Calculated properties

copper [Fm-3m], (100) cleavage through a layer of substitutional Sc on Cu sites, Sc areal density 3.92 nm⁻², i.e. 1 per 4 in-plane primitive cells, uncharged cell, interlayer spacing 1.79 Å at the cut / r2SCAN+rVV10 on r2SCAN geometries (remark: the same calculation in r2SCAN missed its lab check) / change in the relaxed work of separation per Sc atom (its segregation energy from the crystal to the new surface, negative if it embrittles): -0.73 eV / relative change in the relaxed work of separation (from the pure crystal's): -11.2 %